Simulation summary

| Compound | Space group | System | Functional | Lowest zone-centre optic mode frequency (negative when imaginary) [cm⁻¹] |
|---|---|---|---|---|
| GaTe | - | freestanding sheet, -0.75% biaxial strain in its plane | r²SCAN | 46.70 |
| TiMoC | R3m | - | SevenNet-0 (machine-learned potential) | 204.6 |
| Cd₂STe | P3m1 | +3% biaxial strain in the (0001) plane | LDA | 32.20 |
| NbInS₂ | P-6m2 | - | MACE-MPA-0 (machine-learned potential) | 20.60 |